| formula | method | remark | max. atomic spin moment m$_{s}$ [μB] |
|---|---|---|---|
| orthorhombic copper metagermanate | r2SCAN | not the ground state | 0.713 |